Computed values

With HSE06 hybrid DFT, we obtain for Pb4CdSTe4 in R-3m (under uniaxial strain of +3% in the [1-100] direction) an average transverse strain of -0.922 %.
Calculations on MgLaAgP2 in P3m1 (cell parameters taken from MgLaAuP2) with HSE06 hybrid DFT yield a theoretical energy gap of 1.23 eV.
With HSE12s, we obtain for YSi (yttrium monosilicide) in P21/m a volume per atom of 21.5 A^3/atom.
Calculations on TlPbI3 in I4/mcm with HSE06 hybrid DFT (remark: without LO-TO splitting) yield a maximum zone-center phonon frequency (no LO-TO splitting) of 118 cm⁻¹.
Calculations on Ti4Cu in I4/m with GGA-PBEsol yield a N(E) within ~0.2 eV of E_F of 1.493 states/eV per atom.
Calculations on ordered IrIn0.5Ga0.5 in P4/mmm with GGA-PBEsol yield a B_0 of 219 GPa.
With r2SCAN meta-GGA, we obtain for pyrite-type GeN2 in Pa-3 a volume per atom of 8.5 A^3/atom.
With MS-PBEl, we obtain for HfRhPt in Imm2 a formation enthalpy of -0.81 eV/atom.
Calculations on Ba2In2O5 (barium indate) in P4/mmm with GGA-PBEsol yield a B_0 of 105 GPa.
With BEEF-vdW, we obtain for Zr4PdHg in P4/mmm a minimum optical phonon frequency ω_min at the Γ point (imaginary modes negative) of 67.20 cm⁻¹.
With rVV10, we obtain for TeCl3 in Cm (at 2 GPa) a minimum optical phonon frequency ω_min at the Γ point (imaginary modes negative) of 52.64 cm⁻¹.
Calculations on ilmenite-type NaNbO3 in R-3 (+2% biaxial strain in the (0001) plane) with GGA-PBEsol yield an ε(0) of 15.4. In experiments on unstrained NaNbO3 (Pbcm), the static permittivity is 600 (single crystal).
With OFR2, we obtain for Al3B2P3As2 in R3m ((0001) in-plane biaxial strain of +0.75%) a volume per atom of 18.0 A^3/atom.
Calculations on C4N6 in Cmce (at 4 GPa) with rVV10 yield a minimum optical phonon frequency ω_min at the Γ point (imaginary modes negative) of 83.93 cm⁻¹.
Calculations on Hf2CSn in R-3m with optB86b-vdW yield a formation enthalpy of -0.79 eV/atom.
With PET-OMAD-S (machine-learned potential), we obtain for ordered HgSe0.6Te0.4 in C2/m a volume per atom of 24.5 A^3/atom.